{"compound": "In6Al2O", "space_group": "Fm-3m", "system": "on the lattice of Sc6Al2O", "method": "PET-OMat-S (machine-learned potential)", "longitudinal speed of sound in a polycrystal [km/s]": 3.786, "transverse speed of sound in a polycrystal [km/s]": 0.754, "elastic Debye temperature [K]": 95.79}
{"compound": "CaIn2SiO6", "space_group": "Cc, #9", "system": "at 4 GPa", "method": "HSE06", "calculated band gap [eV]": 3.8}
{"compound": "Ag6Si", "space_group": "R-3m, #166", "method": "GFN1-xTB (tight binding)", "remark": "without LO-TO splitting", "top optical phonon [cm-1]": 172}
{"compound": "CrFe3", "space_group": "R-3m", "method": "MEAM (force field)", "volume [Å³/atom]": 12}
{"compound": "Li2NiBr5", "space_group": "Cm, #8", "method": "PBEsol", "volume [Å³/atom]": 24}
{"compound": "WTa2Al8", "space_group": "C2/m, #12", "method": "PET-MAD-S 1.6 (machine-learned potential)", "bulk modulus [GPa]": 136}
{"compound": "FeIrCuZn", "space_group": "F-43m, #216", "method": "LDA", "net moment [μB/atom]": 0.8}
{"compound": "Mg2Pb2SSe3", "space_group": "P3m1, #156", "method": "r2SCAN", "calculated band gap [eV]": 1.6}
{"compound": "Gd3S2F4", "space_group": "I4/mmm, #139", "system": "+3% uniaxial strain along [001], other dimensions held", "method": "r2SCAN", "remark": "doubtful: the average over energy may be far from the value at the Fermi level itself, and can even change the other way", "density of states within about 0.2 eV of the Fermi level [states/eV per atom]": 1.278}
{"compound": "Rb2Sb2OSe3", "space_group": "P1, #1", "method": "HSE06", "calculated band gap [eV]": 2.8}
{"compound": "CdTlN3O6", "space_group": "R3", "method": "mTASK", "mean electron mass [m_e]": 2.99}
{"compound": "CsRbReO4", "space_group": "I-4, #82", "method": "PBEsol", "remark": "doubtful", "hole mass (harmonic mean over directions) [m_e]": 6.213}
{"compound": "TiNbMo14", "space_group": "Cmmm", "system": "+1.5% uniaxial strain along [001]", "method": "PBEsol", "volume [Å³/atom]": 16}
{"compound": "NbRu2Cu", "space_group": "P4/mmm", "method": "RPA@r2SCAN", "energy of formation [eV/atom]": -0.1}
{"compound": "NaBiZr2O6", "space_group": "C2/m", "method": "LDA+U", "calculated smallest direct gap [eV]": 3.256}
{"compound": "MoSeTe", "space_group": "P1, #1", "method": "rev-vdW-DF2", "volume [Å³/atom]": 24}
{"compound": "ScPt2Ga", "space_group": "P4/mmm, #123", "method": "vdW-DF-cx", "remark": "doubtful", "mean Fermi velocity [10⁵ m/s]": 6.268}
{"compound": "Zr4FeNi", "space_group": "I422", "method": "r2SCAN", "volume [Å³/atom]": 19}
{"compound": "Ti2TaVN2", "space_group": "P4mm, #99", "method": "LDA", "volume [Å³/atom]": 11}
{"compound": "CaYB2Se6", "space_group": "R-3", "method": "OFR2", "remark": "doubtful: the average over energy may be far from the value at the Fermi level itself, and can even change the other way", "density of states within about 0.2 eV of the Fermi level [states/eV per atom]": 0.711}
{"compound": "Ni7Au2", "space_group": "P-31m, #162", "method": "PBEsol", "density of states within about 0.2 eV of the Fermi level [states/eV per atom]": 1.711, "spin polarisation near the Fermi level [%]": -78.69, "largest spin moment on one atom [μB]": 0.605}
{"compound": "YTlSe2", "space_group": "R-3m, #166", "method": "LDA", "volume [Å³/atom]": 27}
{"compound": "RhCo7", "space_group": "Fm-3m, #225", "system": "+4.5% biaxial strain in the (001) plane, other dimensions held", "method": "SOGGA", "net moment [μB/atom]": 1.6}
{"compound": "VRe7", "space_group": "P4/mmm, #123", "system": "on the lattice of VW7", "method": "PET-OMat-S (machine-learned potential)", "elastic constant C44 [GPa]": 117.6, "Poisson's ratio (Hill average)": 0.357, "longitudinal speed of sound in a polycrystal [km/s]": 4.470, "transverse speed of sound in a polycrystal [km/s]": 2.107, "elastic Debye temperature [K]": 281.2}